We ran DFT (PBE) on N-site P (next to 2 Nb and 4 Ta) in ordered Ta$_{0.5}$Nb$_{0.5}$N (Pmm2, no. 25) (site fraction 1/16) and found that its density of states N(E) averaged over approximately E$_{F}$ ± 0.4 eV is 0.105 states/eV per atom.
When Al-site In in B2 AlSc (Pm-3m, no. 221) (site fraction 1/16) is calculated with DFT (r2SCAN), the density of states N(E) averaged over approximately E$_{F}$ ± 0.4 eV is 0.468 states/eV per atom.
When Cu-site Pd in Al$_{2}$Cu (P-3m1, no. 164) (site fraction 1/9) is calculated with TPSS (remark: doubtful), the density of states N(E) averaged over approximately E$_{F}$ ± 0.4 eV is 0.250 states/eV per atom.
When N-site C (site 2 of 3) in ordered Hf$_{0.6}$Zr$_{0.4}$N (C2/m, no. 12) (site fraction 1/15) is calculated with DFT-LDA, the density of states N(E) averaged over approximately E$_{F}$ ± 0.4 eV is 0.298 states/eV per atom.
When Nb-site Sn in Mo$_{2}$NbTa$_{2}$W (Cmm2, no. 35) (site fraction 1/4) is calculated with DFT (r2SCAN), the density of states N(E) averaged over approximately E$_{F}$ ± 0.4 eV is 0.650 states/eV per atom.
When GaHfZr (Ima2, no. 46) is calculated with DFT (r2SCAN), the density of states N(E) averaged over approximately E$_{F}$ ± 0.4 eV is 0.890 states/eV per atom and the enthalpy of mixing ΔH$_{mix}$ from the I4/mcm end members Zr$_{2}$Ga and Hf$_{2}$Ga is 5.266 meV per atom.
When hcp zinc(10-10) (P6$_{3}$/mmc, no. 194) (13.6 Å thick film) is calculated with DFT-LDA (remark: doubtful), the density of states N(E) averaged over approximately E$_{F}$ ± 0.4 eV is 0.233 states/eV per atom.
We ran DFT (PBEsol) on ordered Zr$_{0.5}$Hf$_{0.25}$Ti$_{0.25}$GeSi (C2, no. 5) and found that its density of states N(E) averaged over approximately E$_{F}$ ± 0.4 eV is 0.339 states/eV per atom and its enthalpy of mixing ΔH$_{mix}$ from the C2 end members ZrTiGe$_{2}$Si$_{2}$ and ZrHfGe$_{2}$Si$_{2}$ is 0.209 meV per atom.
We ran DFT (PBE) on Sb-site Al in Bi$_{3}$Pt$_{2}$Sb (R-3, no. 148) (site fraction 1/4) and found that its density of states N(E) averaged over approximately E$_{F}$ ± 0.4 eV is 0.406 states/eV per atom.
When IrO$_{4}$Pt (Cmmm, no. 65) is calculated with DFT (PBEsol), the density of states N(E) averaged over approximately E$_{F}$ ± 0.4 eV is 0.545 states/eV per atom.
When Fe-site Mn in filled skutterudite Fe$_{4}$LaP$_{12}$ (dopant: Mn, 25%) is calculated with DFT (PBEsol), the density of states N(E) averaged over approximately E$_{F}$ ± 0.4 eV is 0.359 states/eV per atom, the spin polarisation in the vicinity of the Fermi level is -56.41 %, the net spin magnetization integrated over the cell is 1.874 μ_B and the maximum local spin moment is 1.770 μ_B.
When Al-site Zn (9-fold site) in Al$_{3}$Ir$_{2}$Mn$_{3}$ (P-6m2, no. 187) (dopant: Zn, 16.7%) is calculated with optB88-vdW, the density of states N(E) averaged over approximately E$_{F}$ ± 0.4 eV is 0.539 states/eV per atom, the net spin magnetization integrated over the cell is 20.44 μ_B and the maximum local spin moment is 3.481 μ_B.